compound	case	functional	remark	log10 of the zero-point-corrected forward rate per second (at 125 °C)	log10 of the zero-point-corrected forward rate per second (at 400 °C)
near-interface Si dangling bond with two O and one Si back-bonds at SiO2 on Si(110)	1.4 Å into the amorphous SiO2 from interface 1, total charge 0, reaction: Si-H + HF → Si-F + H2	r2SCAN + transition-state theory with a kT/h prefactor	one path at one site in one model; not checked against measurements	-3.7	3.3
a Si dangling bond (backed by three C) near the interface of SiO2 on the polar faces of 4H-SiC	0.8 Å into the 4H-SiC from interface 1, the Si face, (0001), of 4H-SiC against SiO2, total charge 0, reaction: Si-H → H in one of that atom's back bonds	HSE06 + transition-state theory with a kT/h prefactor	one path at one site in one model; this method missed its lab check	-28.7	-11.5